Relaxed structures from a DFT study of the etch step (*O)2SiF2 + HF(g) → (*O)SiF3 + *OH (HF breaking the Si-O back bond, with a neighbouring group of the surface as the proton's relay; once the site has reacted with 1 HF) on α-cristobalite SiO2(101) with 4.9 NH2 per nm²

They can include metastable forms, forms that only their symmetry keeps from distorting, and reference structures, such as a clean host or a free molecule. Many lattices were held, and may come from another functional. Learned potentials proposed many of the starting structures, and made any amorphous part.

A slab (3 F, 24 H, 7 N, 56 O and 32 Si atoms), relaxed in r2SCAN+rVV10 with the first 40 atoms held:
122
Lattice="12.8567 0 0 -2.0524 12.6918 0 0 0 25" pbc="T T F"
H 7.08 2.814 6
H 3.353 5.987 6
H -0.375 9.16 6
H 8.755 12.333 6
H 1.73 0.184 6.474
H 10.859 3.357 6.474
H 7.132 6.53 6.474
H 3.405 9.703 6.474
O 5.86 1.102 7.332
O 2.133 4.275 7.332
O 11.262 7.448 7.332
O 7.535 10.621 7.332
Si 6.589 2.542 7.355
Si 2.862 5.715 7.355
Si -0.866 8.888 7.355
Si 8.264 12.061 7.355
Si 2.254 0.295 7.843
O 9.267 0.518 7.774
Si 11.383 3.467 7.843
O 5.539 3.691 7.774
Si 7.656 6.64 7.843
O 1.812 6.864 7.774
Si 3.929 9.813 7.843
O 10.941 10.037 7.774
O 0 2.816 7.898
O 9.129 5.989 7.898
O 5.402 9.162 7.898
O 1.675 12.335 7.898
Si 5.232 0.017 8.345
O 2.383 1.84 8.29
Si 1.505 3.19 8.345
O 11.512 5.013 8.29
Si 10.634 6.363 8.345
O 7.785 8.186 8.29
Si 6.907 9.536 8.345
O 4.058 11.358 8.29
O 7.806 2.577 8.414
O 4.078 5.75 8.414
O 0.351 8.923 8.414
O 9.481 12.096 8.414
Si 9.104 1.72 8.846
Si 10.775 11.24 8.846
O 10.409 2.671 8.87
Si 5.377 4.893 8.852
O 6.681 5.847 8.864
Si 1.65 8.066 8.852
O 2.953 9.024 8.866
O -0.768 12.185 8.869
O 1.54 3.838 9.816
O 10.672 7.015 9.818
O 6.993 10.152 9.824
O 5.281 0.585 9.868
O 8.879 1.122 10.335
O 5.177 4.315 10.343
O 10.516 10.694 10.342
O 1.453 7.511 10.357
H 5.381 11.889 10.842
O 0.176 2.202 11.339
Si 0.931 3.635 11.292
O 9.212 5.437 11.314
Si 10.042 6.824 11.288
Si 6.335 9.96 11.283
Si 4.67 0.496 11.367
O 5.547 8.553 11.383
O 5.254 11.159 11.462
O 1.869 11.762 11.53
O 3.631 1.702 11.616
O -0.107 4.836 11.594
O 9.048 8.055 11.601
Si 9.492 1.389 11.818
Si -1.751 10.868 11.833
O 10.945 0.702 11.931
Si 5.74 4.494 11.852
Si 2.006 7.67 11.87
O -0.267 10.223 11.855
O 7.212 3.835 11.97
O 3.482 7.04 12.003
O 9.636 2.963 12.149
Si 8.727 4.293 12.35
O 5.867 6.056 12.26
O 2.104 9.232 12.318
O -1.606 12.414 12.3
Si 12.455 1.11 12.384
O 2.119 3.701 12.379
O 11.232 6.81 12.382
Si 5.012 7.421 12.407
O 7.508 10.018 12.392
Si 1.216 10.576 12.395
O 5.857 0.648 12.453
Si 3.407 2.809 12.814
Si -0.316 5.933 12.779
Si 8.82 9.143 12.79
O 8.503 0.685 12.874
O 4.737 3.74 12.862
O 0.992 6.897 12.867
O 10.14 10.094 12.877
Si 7.046 0.475 13.507
N -0.244 1.756 13.949
N 8.944 4.89 13.932
N 5.237 8.015 13.992
H -0.387 2.759 14.064
H 8.752 5.879 14.083
N 1.124 11.074 14.063
H 4.964 8.973 14.179
H 0.341 11.71 14.209
F 4.985 11.765 14.226
N 3.082 2.18 14.335
N -0.567 5.167 14.274
N 8.567 8.362 14.279
H 2.117 1.945 14.538
H 7.591 8.254 14.541
F 6.892 1.588 14.616
H 11.323 5.07 14.568
H 12.2 1.258 14.726
H 8.557 4.343 14.691
H 0.992 10.288 14.694
H 3.745 1.613 14.849
H 4.952 7.423 14.761
H 2.171 11.993 14.811
H 0.059 5.334 15.047
H 9.134 8.614 15.075
F 2.669 12.644 15.356

A slab (3 F, 24 H, 7 N, 56 O and 32 Si atoms), relaxed in r2SCAN+rVV10 with the first 40 atoms held:
122
Lattice="12.8567 0 0 -2.0524 12.6918 0 0 0 25" pbc="T T F"
H 7.08 2.814 6
H 3.353 5.987 6
H -0.375 9.16 6
H 8.755 12.333 6
H 1.73 0.184 6.474
H 10.859 3.357 6.474
H 7.132 6.53 6.474
H 3.405 9.703 6.474
O 5.86 1.102 7.332
O 2.133 4.275 7.332
O 11.262 7.448 7.332
O 7.535 10.621 7.332
Si 6.589 2.542 7.355
Si 2.862 5.715 7.355
Si -0.866 8.888 7.355
Si 8.264 12.061 7.355
Si 2.254 0.295 7.843
O 9.267 0.518 7.774
Si 11.383 3.467 7.843
O 5.539 3.691 7.774
Si 7.656 6.64 7.843
O 1.812 6.864 7.774
Si 3.929 9.813 7.843
O 10.941 10.037 7.774
O 0 2.816 7.898
O 9.129 5.989 7.898
O 5.402 9.162 7.898
O 1.675 12.335 7.898
Si 5.232 0.017 8.345
O 2.383 1.84 8.29
Si 1.505 3.19 8.345
O 11.512 5.013 8.29
Si 10.634 6.363 8.345
O 7.785 8.186 8.29
Si 6.907 9.536 8.345
O 4.058 11.358 8.29
O 7.806 2.577 8.414
O 4.078 5.75 8.414
O 0.351 8.923 8.414
O 9.481 12.096 8.414
Si 10.777 11.242 8.847
Si 9.103 1.719 8.851
O 10.408 2.675 8.863
Si 5.376 4.891 8.857
O 6.683 5.84 8.868
Si 1.65 8.069 8.851
O 2.955 9.019 8.87
O -0.767 12.187 8.869
O 5.349 0.651 9.826
O 1.495 3.792 9.841
O 10.644 6.976 9.836
O 6.968 10.14 9.831
O 8.883 1.132 10.326
O 5.128 4.341 10.356
O 1.422 7.561 10.374
O 10.579 10.688 10.356
Si 4.697 0.473 11.278
O -0.049 2.214 11.328
Si 0.821 3.58 11.289
Si 10.004 6.768 11.301
O 5.614 8.38 11.274
Si 6.296 9.855 11.271
O 1.891 11.707 11.272
O 9.2 5.366 11.364
O 3.557 1.611 11.46
O -0.121 4.848 11.612
O 9.012 8.001 11.613
O 5.127 10.918 11.579
H 5.47 11.799 11.832
Si 9.29 1.312 11.885
Si 5.643 4.447 11.889
Si 1.959 7.699 11.891
Si 11.04 10.925 11.882
O 7.126 3.838 11.997
O 3.431 7.084 12.025
O 10.761 0.647 12.092
O -0.301 10.357 12.088
O 9.486 2.876 12.277
Si 1.252 10.656 12.276
O -1.739 12.474 12.321
Si 12.267 1.14 12.423
O 2.001 3.525 12.399
Si 8.645 4.25 12.412
O 5.715 5.974 12.416
O 11.2 6.806 12.392
Si 4.98 7.413 12.405
O 2.037 9.267 12.376
O 7.467 9.945 12.386
O 5.726 0.568 12.491
O 8.179 0.542 12.732
Si 3.323 2.642 12.697
O 4.622 3.604 12.831
Si -0.349 5.941 12.794
Si 8.785 9.101 12.79
O 0.95 6.918 12.884
O 10.084 10.083 12.872
Si 6.8 0.545 13.762
N 5.211 8.158 13.922
N 1.402 11.52 13.889
H 1.023 12.518 13.854
N 12.503 1.825 13.97
H 12.374 2.834 14.048
N 8.868 4.878 13.981
H 5.115 9.166 13.983
N 3.013 1.72 14.12
H 8.674 5.866 14.127
H 2.372 11.705 14.203
N -0.606 5.177 14.292
N 8.562 8.339 14.297
F 5.179 11.785 14.345
H 2.098 1.904 14.525
F 7.244 1.929 14.465
H 11.276 5.073 14.561
H 7.591 8.248 14.58
H 0.921 11.037 14.646
H 12.025 1.376 14.741
H 8.481 4.327 14.738
H 4.825 7.721 14.747
F 5.469 0.467 14.848
H 3.75 1.694 14.818
H -0.017 5.396 15.081
H 9.145 8.608 15.075

A slab (3 F, 24 H, 7 N, 56 O and 32 Si atoms), relaxed in r2SCAN+rVV10 with the first 40 atoms held:
122
Lattice="12.8567 0 0 -2.0524 12.6918 0 0 0 25" pbc="T T F"
H 7.08 2.814 6
H 3.353 5.987 6
H -0.375 9.16 6
H 8.755 12.333 6
H 1.73 0.184 6.474
H 10.859 3.357 6.474
H 7.132 6.53 6.474
H 3.405 9.703 6.474
O 5.86 1.102 7.332
O 2.133 4.275 7.332
O 11.262 7.448 7.332
O 7.535 10.621 7.332
Si 6.589 2.542 7.355
Si 2.862 5.715 7.355
Si -0.866 8.888 7.355
Si 8.264 12.061 7.355
Si 2.254 0.295 7.843
O 9.267 0.518 7.774
Si 11.383 3.467 7.843
O 5.539 3.691 7.774
Si 7.656 6.64 7.843
O 1.812 6.864 7.774
Si 3.929 9.813 7.843
O 10.941 10.037 7.774
O 0 2.816 7.898
O 9.129 5.989 7.898
O 5.402 9.162 7.898
O 1.675 12.335 7.898
Si 5.232 0.017 8.345
O 2.383 1.84 8.29
Si 1.505 3.19 8.345
O 11.512 5.013 8.29
Si 10.634 6.363 8.345
O 7.785 8.186 8.29
Si 6.907 9.536 8.345
O 4.058 11.358 8.29
O 7.806 2.577 8.414
O 4.078 5.75 8.414
O 0.351 8.923 8.414
O 9.481 12.096 8.414
Si 9.104 1.721 8.846
Si 1.65 8.068 8.846
Si 10.779 11.241 8.848
O 10.407 2.677 8.863
Si 5.378 4.893 8.852
O 6.683 5.844 8.866
O 2.954 9.018 8.87
O -0.769 12.188 8.868
O 5.352 0.644 9.83
O 10.641 6.974 9.837
O 6.954 10.152 9.829
O 1.49 3.773 9.851
O 8.895 1.136 10.325
O 5.143 4.338 10.347
O 1.415 7.533 10.356
O 10.59 10.677 10.355
O 1.844 11.713 11.226
Si 4.696 0.465 11.288
O -0.101 2.212 11.325
Si 0.803 3.558 11.295
Si 9.995 6.767 11.3
O 5.606 8.382 11.265
Si 6.284 9.857 11.269
O 9.175 5.372 11.356
O 3.552 1.614 11.452
O -0.12 4.843 11.612
O 9.008 8.005 11.611
O 5.085 10.884 11.593
H 5.33 11.814 11.73
Si 9.285 1.33 11.882
Si 5.635 4.457 11.883
Si 1.958 7.682 11.868
Si 11.039 10.921 11.885
O 7.11 3.825 12.026
O 3.43 7.061 12.005
O 10.73 0.638 12.133
O -0.306 10.356 12.12
Si 1.256 10.648 12.244
O 9.471 2.887 12.29
O 2.043 9.256 12.318
O -1.759 12.474 12.304
Si 12.248 1.134 12.433
O 1.957 3.461 12.427
Si 8.629 4.266 12.415
O 5.743 5.988 12.393
O 11.189 6.789 12.395
Si 4.975 7.406 12.388
O 7.456 9.951 12.381
O 5.687 0.514 12.517
O 8.109 0.599 12.692
Si 3.327 2.636 12.691
O 4.561 3.675 12.804
Si -0.35 5.936 12.791
Si 8.775 9.105 12.787
O 0.946 6.92 12.872
O 10.073 10.085 12.871
Si 6.874 0.615 13.805
N 5.189 8.14 13.916
N 1.535 11.454 13.866
H 1.231 12.47 13.891
N 12.499 1.807 13.981
N 8.862 4.905 13.977
H 5.012 9.135 13.994
N 3.128 1.713 14.144
H -0.444 2.819 14.064
H 8.676 5.896 14.116
H 2.557 11.5 14.065
N -0.59 5.175 14.294
N 8.544 8.34 14.291
F 6.15 1.951 14.365
F 4.209 11.883 14.394
H 2.201 1.83 14.55
H 11.297 5.076 14.579
H 7.572 8.259 14.572
H 1.079 10.97 14.637
H 11.999 1.372 14.747
H 4.836 7.659 14.732
H 3.849 1.883 14.839
H 8.501 4.368 14.755
F 7.946 0.652 15.06
H 0.013 5.389 15.072
H 9.127 8.607 15.07

A slab (3 F, 24 H, 7 N, 56 O and 32 Si atoms), relaxed in r2SCAN+rVV10 with the first 40 atoms held:
122
Lattice="12.8567 0 0 -2.0524 12.6918 0 0 0 25" pbc="T T F"
H 7.08 2.814 6
H 3.353 5.987 6
H -0.375 9.16 6
H 8.755 12.333 6
H 1.73 0.184 6.474
H 10.859 3.357 6.474
H 7.132 6.53 6.474
H 3.405 9.703 6.474
O 5.86 1.102 7.332
O 2.133 4.275 7.332
O 11.262 7.448 7.332
O 7.535 10.621 7.332
Si 6.589 2.542 7.355
Si 2.862 5.715 7.355
Si -0.866 8.888 7.355
Si 8.264 12.061 7.355
Si 2.254 0.295 7.843
O 9.267 0.518 7.774
Si 11.383 3.467 7.843
O 5.539 3.691 7.774
Si 7.656 6.64 7.843
O 1.812 6.864 7.774
Si 3.929 9.813 7.843
O 10.941 10.037 7.774
O 0 2.816 7.898
O 9.129 5.989 7.898
O 5.402 9.162 7.898
O 1.675 12.335 7.898
Si 5.232 0.017 8.345
O 2.383 1.84 8.29
Si 1.505 3.19 8.345
O 11.512 5.013 8.29
Si 10.634 6.363 8.345
O 7.785 8.186 8.29
Si 6.907 9.536 8.345
O 4.058 11.358 8.29
O 7.806 2.577 8.414
O 4.078 5.75 8.414
O 0.351 8.923 8.414
O 9.481 12.096 8.414
Si 9.103 1.722 8.84
Si 1.648 8.065 8.848
O 10.409 2.673 8.87
Si 5.376 4.892 8.852
O 6.683 5.842 8.866
O 2.955 9.016 8.867
Si 10.779 11.237 8.854
O -0.775 12.194 8.865
O 5.283 0.629 9.844
O 1.544 3.845 9.816
O 10.677 7.003 9.822
O 6.922 10.166 9.831
O 8.893 1.146 10.339
O 5.168 4.313 10.346
O 1.428 7.483 10.339
O 10.582 10.672 10.357
Si 4.538 0.371 11.25
O 1.68 11.653 11.18
O 0.213 2.171 11.321
Si 0.955 3.609 11.294
O 9.28 5.367 11.319
Si 10.071 6.781 11.296
O 5.703 8.314 11.262
Si 6.305 9.821 11.286
O 3.503 1.589 11.522
O -0.091 4.786 11.641
O 9.057 7.989 11.629
O 5.06 10.758 11.697
Si 9.534 1.356 11.798
Si 2.018 7.646 11.835
H 5.125 11.714 11.82
O 10.989 0.685 11.895
O 7.238 3.796 11.925
Si 5.742 4.398 11.856
O 3.493 7.001 11.922
Si -1.731 10.832 11.874
O -0.281 10.143 12.038
O 9.623 2.898 12.266
O 2.122 9.204 12.265
Si 1.26 10.571 12.316
O -1.579 12.387 12.306
Si 12.496 1.082 12.369
O 2.156 3.647 12.377
Si 8.733 4.261 12.363
O 5.805 5.921 12.396
O 11.268 6.789 12.381
Si 5.022 7.336 12.356
O 7.498 9.949 12.375
O 5.64 0.323 12.459
Si 3.407 2.673 12.735
O 8.553 0.549 12.831
O 4.778 3.531 12.824
Si -0.284 5.918 12.795
Si 8.814 9.099 12.793
O 1.035 6.862 12.861
O 10.1 10.085 12.88
H 3.266 12.414 13.162
N 1.613 11.315 13.817
N -0.216 1.742 13.934
N 8.902 4.899 13.934
N 5.195 8.066 13.895
H -0.389 2.74 14.048
H 4.898 9.034 13.96
H 1.198 12.22 14.032
H 8.729 5.896 14.057
N 3.134 1.889 14.226
Si 8.077 0.675 14.336
N -0.541 5.18 14.31
N 8.56 8.333 14.295
H 2.16 1.845 14.512
F 7.315 2.019 14.639
H 11.342 5.083 14.581
H 7.586 8.255 14.57
H 1.66 10.74 14.646
H 12.236 1.233 14.708
H 8.486 4.382 14.697
H 4.841 7.553 14.692
F 5.1 12.168 14.751
H 3.738 2.116 15.002
H 0.036 5.45 15.092
H 9.145 8.585 15.078
F 9.313 0.657 15.318

A slab (3 F, 24 H, 7 N, 56 O and 32 Si atoms), relaxed in r2SCAN+rVV10 with the first 40 atoms held:
122
Lattice="12.8567 0 0 -2.0524 12.6918 0 0 0 25" pbc="T T F"
H 7.08 2.814 6
H 3.353 5.987 6
H -0.375 9.16 6
H 8.755 12.333 6
H 1.73 0.184 6.474
H 10.859 3.357 6.474
H 7.132 6.53 6.474
H 3.405 9.703 6.474
O 5.86 1.102 7.332
O 2.133 4.275 7.332
O 11.262 7.448 7.332
O 7.535 10.621 7.332
Si 6.589 2.542 7.355
Si 2.862 5.715 7.355
Si -0.866 8.888 7.355
Si 8.264 12.061 7.355
Si 2.254 0.295 7.843
O 9.267 0.518 7.774
Si 11.383 3.467 7.843
O 5.539 3.691 7.774
Si 7.656 6.64 7.843
O 1.812 6.864 7.774
Si 3.929 9.813 7.843
O 10.941 10.037 7.774
O 0 2.816 7.898
O 9.129 5.989 7.898
O 5.402 9.162 7.898
O 1.675 12.335 7.898
Si 5.232 0.017 8.345
O 2.383 1.84 8.29
Si 1.505 3.19 8.345
O 11.512 5.013 8.29
Si 10.634 6.363 8.345
O 7.785 8.186 8.29
Si 6.907 9.536 8.345
O 4.058 11.358 8.29
O 7.806 2.577 8.414
O 4.078 5.75 8.414
O 0.351 8.923 8.414
O 9.481 12.096 8.414
Si 10.778 11.237 8.846
Si 9.105 1.719 8.852
O 10.408 2.674 8.864
Si 5.378 4.892 8.852
O 6.681 5.846 8.866
Si 1.648 8.067 8.855
O 2.956 9.027 8.877
O -0.77 12.188 8.867
O 5.288 0.642 9.833
O 1.529 3.814 9.831
O 10.658 7.001 9.823
O 6.918 10.16 9.831
O 8.907 1.144 10.346
O 5.171 4.313 10.345
O 10.564 10.639 10.327
O 1.446 7.531 10.367
Si 4.636 0.448 11.287
O 0.069 2.218 11.337
Si 0.9 3.604 11.302
O 9.234 5.39 11.334
Si 10.043 6.793 11.298
O 5.686 8.327 11.269
Si 6.325 9.823 11.292
H 4.278 10.679 11.317
O 1.955 11.646 11.353
O 3.504 1.564 11.549
O -0.082 4.843 11.621
O 9.034 8.007 11.632
O 5.14 10.863 11.71
Si 9.478 1.35 11.845
Si -1.724 10.853 11.825
Si 5.723 4.407 11.864
Si 2.01 7.671 11.878
O -0.234 10.223 11.923
O 10.924 0.666 12.013
O 7.211 3.788 11.966
O 3.486 7.031 11.968
O 9.614 2.914 12.239
O -1.579 12.417 12.185
O 5.78 0.624 12.411
Si 12.457 1.074 12.39
O 2.102 3.597 12.388
Si 8.72 4.261 12.376
O 5.797 5.931 12.396
O 11.246 6.807 12.377
Si 5.027 7.349 12.383
O 2.131 9.229 12.35
O 7.5 9.971 12.382
Si 1.263 10.597 12.386
Si 3.378 2.668 12.752
O 4.725 3.565 12.816
Si -0.305 5.941 12.8
Si 8.833 9.131 12.795
O 10.137 10.093 12.843
O 8.446 0.617 12.857
O 1.007 6.9 12.882
Si 6.976 0.53 13.458
N 8.908 4.892 13.946
N 5.24 8.076 13.913
N -0.097 1.623 13.963
H 5.029 9.063 14.001
N 1.268 11.283 13.977
H 1.451 12.292 14.017
H 8.737 5.885 14.09
N 3.199 1.85 14.237
H -0.387 2.55 14.252
N -0.562 5.194 14.304
N 8.622 8.395 14.315
F 4.764 11.925 14.347
H 2.234 1.681 14.514
F 6.795 1.727 14.483
H 11.321 5.069 14.565
H 7.655 8.286 14.606
H 1.894 10.827 14.632
H -0.113 0.947 14.716
H 8.543 4.357 14.723
H 4.901 7.58 14.727
H -0.177 11.453 14.743
H 3.754 2.167 15.02
H 0.003 5.462 15.094
H 9.199 8.713 15.08
F -0.991 11.68 15.23

A slab (3 F, 24 H, 7 N, 56 O and 32 Si atoms), relaxed in r2SCAN+rVV10 with the first 40 atoms held:
122
Lattice="12.8567 0 0 -2.0524 12.6918 0 0 0 25" pbc="T T F"
H 7.08 2.814 6
H 3.353 5.987 6
H -0.375 9.16 6
H 8.755 12.333 6
H 1.73 0.184 6.474
H 10.859 3.357 6.474
H 7.132 6.53 6.474
H 3.405 9.703 6.474
O 5.86 1.102 7.332
O 2.133 4.275 7.332
O 11.262 7.448 7.332
O 7.535 10.621 7.332
Si 6.589 2.542 7.355
Si 2.862 5.715 7.355
Si -0.866 8.888 7.355
Si 8.264 12.061 7.355
Si 2.254 0.295 7.843
O 9.267 0.518 7.774
Si 11.383 3.467 7.843
O 5.539 3.691 7.774
Si 7.656 6.64 7.843
O 1.812 6.864 7.774
Si 3.929 9.813 7.843
O 10.941 10.037 7.774
O 0 2.816 7.898
O 9.129 5.989 7.898
O 5.402 9.162 7.898
O 1.675 12.335 7.898
Si 5.232 0.017 8.345
O 2.383 1.84 8.29
Si 1.505 3.19 8.345
O 11.512 5.013 8.29
Si 10.634 6.363 8.345
O 7.785 8.186 8.29
Si 6.907 9.536 8.345
O 4.058 11.358 8.29
O 7.806 2.577 8.414
O 4.078 5.75 8.414
O 0.351 8.923 8.414
O 9.481 12.096 8.414
Si 9.106 1.72 8.847
Si 10.778 11.238 8.848
O 10.409 2.676 8.865
Si 5.378 4.894 8.851
O 6.683 5.845 8.867
Si 1.647 8.062 8.852
O 2.952 9.025 8.875
O -0.771 12.191 8.868
O 1.537 3.856 9.807
O 10.675 7.003 9.821
O 6.926 10.171 9.825
O 5.235 0.613 9.859
O 8.914 1.141 10.338
O 5.184 4.314 10.348
O 1.45 7.46 10.337
O 10.572 10.655 10.337
O 0.214 2.173 11.314
Si 0.94 3.615 11.279
O 9.281 5.383 11.341
Si 10.076 6.791 11.301
O 5.694 8.345 11.261
Si 6.337 9.838 11.291
Si 4.718 0.428 11.378
H 4.259 10.618 11.458
O -0.11 4.783 11.638
O 9.066 8.002 11.633
O 2.092 11.622 11.551
O 3.558 1.516 11.718
O 5.155 10.874 11.713
Si 9.529 1.336 11.819
Si 2.048 7.616 11.834
Si -1.674 10.83 11.825
O 10.994 0.676 11.927
O 7.254 3.79 11.935
Si 5.778 4.432 11.851
O 3.524 6.965 11.919
O -0.191 10.185 11.873
O 9.658 2.9 12.221
O 2.178 9.171 12.249
O -1.549 12.385 12.245
O 2.175 3.682 12.323
O 5.919 0.702 12.416
Si 12.511 1.064 12.354
Si 8.762 4.243 12.367
O 5.874 5.957 12.37
O 11.289 6.812 12.372
Si 5.045 7.346 12.359
O 7.538 9.979 12.358
Si 1.29 10.526 12.455
Si 3.423 2.752 12.757
O 4.776 3.622 12.834
Si -0.28 5.919 12.791
Si 8.858 9.131 12.787
O 8.562 0.564 12.85
O 1.055 6.841 12.856
O 10.187 10.067 12.856
Si 7.094 0.545 13.488
N -0.122 1.699 13.925
N 8.943 4.851 13.949
N 5.21 8.073 13.895
H 4.939 9.047 13.984
N 1.158 11.065 14.036
H -0.346 2.681 14.076
H 8.732 5.834 14.1
N -0.53 5.176 14.305
N 8.607 8.401 14.304
H 2.167 1.76 14.402
N 3.115 2.149 14.357
F 4.912 11.929 14.351
F 7.032 1.787 14.469
H 11.347 5.024 14.536
H 1.845 11.648 14.508
H 7.635 8.318 14.585
H 12.403 1.149 14.706
H 8.565 4.293 14.705
H 4.874 7.559 14.699
H 0.55 10.596 14.689
H 4.069 1.122 14.903
H 3.158 2.892 15.049
H -0.03 5.541 15.103
H 9.193 8.664 15.081
F 4.691 0.431 15.289

A slab (3 F, 24 H, 7 N, 56 O and 32 Si atoms), relaxed in r2SCAN+rVV10 with the first 40 atoms held:
122
Lattice="12.8567 0 0 -2.0524 12.6918 0 0 0 25" pbc="T T F"
H 7.08 2.814 6
H 3.353 5.987 6
H -0.375 9.16 6
H 8.755 12.333 6
H 1.73 0.184 6.474
H 10.859 3.357 6.474
H 7.132 6.53 6.474
H 3.405 9.703 6.474
O 5.86 1.102 7.332
O 2.133 4.275 7.332
O 11.262 7.448 7.332
O 7.535 10.621 7.332
Si 6.589 2.542 7.355
Si 2.862 5.715 7.355
Si -0.866 8.888 7.355
Si 8.264 12.061 7.355
Si 2.254 0.295 7.843
O 9.267 0.518 7.774
Si 11.383 3.467 7.843
O 5.539 3.691 7.774
Si 7.656 6.64 7.843
O 1.812 6.864 7.774
Si 3.929 9.813 7.843
O 10.941 10.037 7.774
O 0 2.816 7.898
O 9.129 5.989 7.898
O 5.402 9.162 7.898
O 1.675 12.335 7.898
Si 5.232 0.017 8.345
O 2.383 1.84 8.29
Si 1.505 3.19 8.345
O 11.512 5.013 8.29
Si 10.634 6.363 8.345
O 7.785 8.186 8.29
Si 6.907 9.536 8.345
O 4.058 11.358 8.29
O 7.806 2.577 8.414
O 4.078 5.75 8.414
O 0.351 8.923 8.414
O 9.481 12.096 8.414
Si 9.104 1.72 8.846
Si 10.774 11.24 8.846
O 10.409 2.67 8.869
Si 5.377 4.893 8.851
O 6.68 5.848 8.864
Si 1.65 8.067 8.853
O 2.953 9.024 8.866
O -0.768 12.184 8.869
O 1.541 3.835 9.818
O 10.67 7.016 9.817
O 6.994 10.15 9.824
O 5.288 0.589 9.866
O 8.879 1.12 10.336
O 5.176 4.313 10.341
O 10.51 10.695 10.341
O 1.454 7.519 10.361
H 5.396 11.897 10.835
O 0.165 2.204 11.338
Si 0.928 3.632 11.293
O 9.206 5.442 11.316
Si 10.039 6.826 11.287
Si 6.335 9.963 11.284
Si 4.667 0.497 11.359
O 5.541 8.56 11.388
O 5.26 11.17 11.456
O 1.866 11.763 11.514
O 3.628 1.704 11.6
O -0.106 4.838 11.589
O 9.047 8.059 11.604
Si 9.488 1.391 11.82
O -0.27 10.222 11.843
Si -1.752 10.871 11.829
O 10.938 0.701 11.943
Si 5.736 4.494 11.85
Si 2.002 7.679 11.875
O 7.208 3.837 11.973
O 3.478 7.05 12.008
O 9.633 2.966 12.143
O 5.861 6.058 12.257
O 2.094 9.24 12.331
O -1.606 12.417 12.292
Si 12.451 1.11 12.386
O 2.113 3.692 12.383
Si 8.724 4.296 12.351
O 11.232 6.81 12.379
Si 5.01 7.424 12.411
O 7.508 10.021 12.393
Si 1.209 10.587 12.39
O 5.844 0.65 12.457
Si 3.405 2.802 12.807
Si -0.317 5.933 12.776
Si 8.821 9.149 12.792
O 8.494 0.694 12.875
O 4.731 3.74 12.857
O 0.987 6.9 12.866
O 10.139 10.101 12.877
Si 7.038 0.472 13.504
N 8.948 4.888 13.933
N -0.237 1.756 13.951
N 5.243 8.012 13.997
N 1.101 11.124 14.044
H -0.374 2.759 14.069
H 8.763 5.877 14.09
H 0.367 11.827 14.138
H 4.971 8.97 14.189
F 4.974 11.756 14.211
N 3.092 2.152 14.321
N -0.567 5.159 14.269
N 8.581 8.371 14.287
H 2.128 1.936 14.545
H 7.606 8.253 14.55
F 6.877 1.574 14.624
H 11.32 5.057 14.552
H 12.211 1.258 14.73
H 8.566 4.342 14.695
H 0.872 10.369 14.685
H 3.761 1.603 14.847
H 4.965 7.418 14.767
H 2.17 11.984 14.849
H 0.039 5.36 15.049
H 9.142 8.646 15.079
F 2.663 12.613 15.42

A slab (3 F, 24 H, 7 N, 56 O and 32 Si atoms), relaxed in r2SCAN+rVV10 with the first 40 atoms held:
122
Lattice="12.8567 0 0 -2.0524 12.6918 0 0 0 25" pbc="T T F"
H 7.08 2.814 6
H 3.353 5.987 6
H -0.375 9.16 6
H 8.755 12.333 6
H 1.73 0.184 6.474
H 10.859 3.357 6.474
H 7.132 6.53 6.474
H 3.405 9.703 6.474
O 5.86 1.102 7.332
O 2.133 4.275 7.332
O 11.262 7.448 7.332
O 7.535 10.621 7.332
Si 6.589 2.542 7.355
Si 2.862 5.715 7.355
Si -0.866 8.888 7.355
Si 8.264 12.061 7.355
Si 2.254 0.295 7.843
O 9.267 0.518 7.774
Si 11.383 3.467 7.843
O 5.539 3.691 7.774
Si 7.656 6.64 7.843
O 1.812 6.864 7.774
Si 3.929 9.813 7.843
O 10.941 10.037 7.774
O 0 2.816 7.898
O 9.129 5.989 7.898
O 5.402 9.162 7.898
O 1.675 12.335 7.898
Si 5.232 0.017 8.345
O 2.383 1.84 8.29
Si 1.505 3.19 8.345
O 11.512 5.013 8.29
Si 10.634 6.363 8.345
O 7.785 8.186 8.29
Si 6.907 9.536 8.345
O 4.058 11.358 8.29
O 7.806 2.577 8.414
O 4.078 5.75 8.414
O 0.351 8.923 8.414
O 9.481 12.096 8.414
Si 9.104 1.721 8.845
Si 10.774 11.24 8.846
O 10.409 2.671 8.87
Si 5.377 4.894 8.851
O 6.681 5.848 8.865
Si 1.649 8.066 8.853
O 2.953 9.024 8.866
O -0.768 12.183 8.868
O 1.539 3.834 9.819
O 10.671 7.014 9.818
O 6.993 10.149 9.826
O 5.289 0.589 9.866
O 8.879 1.12 10.335
O 5.174 4.317 10.342
O 10.51 10.692 10.34
O 1.451 7.52 10.361
H 5.379 11.882 10.836
O 0.163 2.199 11.337
Si 0.925 3.628 11.293
O 9.206 5.438 11.313
Si 10.039 6.823 11.287
Si 6.332 9.955 11.284
Si 4.664 0.49 11.357
O 5.544 8.548 11.383
O 5.255 11.157 11.462
O 1.863 11.754 11.498
O 3.624 1.695 11.602
O -0.109 4.832 11.593
O 9.047 8.056 11.6
Si 9.486 1.388 11.82
O -0.274 10.215 11.848
Si -1.756 10.865 11.83
O 10.936 0.698 11.943
Si 5.734 4.491 11.852
Si 1.998 7.676 11.877
O 7.207 3.834 11.967
O 3.475 7.048 12.007
O 9.632 2.962 12.146
Si 8.722 4.293 12.348
O 5.856 6.052 12.269
O 2.088 9.235 12.338
O -1.61 12.412 12.294
Si 12.449 1.106 12.385
O 2.11 3.684 12.385
O 11.229 6.806 12.381
Si 5.006 7.421 12.412
O 7.502 10.01 12.398
Si 1.207 10.585 12.386
O 5.837 0.636 12.46
Si 3.404 2.796 12.808
Si -0.32 5.928 12.778
Si 8.818 9.141 12.792
O 8.489 0.691 12.872
O 4.732 3.73 12.856
O 0.986 6.893 12.867
O 10.134 10.095 12.876
Si 7.034 0.469 13.505
N 8.94 4.886 13.931
N -0.239 1.75 13.951
N 5.232 8.019 13.995
N 1.104 11.146 14.032
H -0.374 2.753 14.07
H 8.748 5.874 14.085
H 0.392 11.874 14.106
H 4.954 8.976 14.18
F 4.976 11.758 14.22
N 3.092 2.144 14.322
N -0.57 5.157 14.273
N 8.574 8.361 14.283
F 6.87 1.579 14.617
H 2.13 1.928 14.55
H 11.317 5.055 14.555
H 7.603 8.265 14.565
H 12.209 1.252 14.73
H 8.557 4.338 14.692
H 0.842 10.409 14.681
H 4.952 7.428 14.767
H 3.765 1.605 14.853
H 2.18 11.987 14.851
H 0.034 5.361 15.053
H 9.169 8.581 15.066
F 2.669 12.609 15.431
